First-principles data

With r2SCAN+rVV10, we obtain for a gain peak (mostly the O-H stretch of OH bonded to Si) in the infrared difference spectrum (after less before, reacting groups only, field normal to the surface, 20 cm-1 line width) of the step O-H* + O-HfI3* → (O)2HfI2* + HI (earlier: HfI4 binds at O-H and loses I as HI) on amorphous SiO2 slab bearing 4.1 OH per square nanometer of surface (simulation cell of 1.5 nm²) (remark: not checked against measurements; one small patch, and a learned potential made the glass; the product may have lower forms) an IR intensity gained per cell (single-line equivalent at equal height) of 14 km/mol.
With LDA on r2SCAN+rVV10 geometries, we obtain for a substrate-free film comprising 5 (111) cation planes of the cubic HfO2 crystal (P-43m) (surface loading of 4 H2O for every 44 Å² of each face) (remark: not checked against measurements; the film left that phase as it relaxed, and what it became depends on the search; some molecules are loosely bound and turn easily; sensitive to the arrangement of H) a magnitude of the vacuum-level offset between the two faces of 3.21 eV.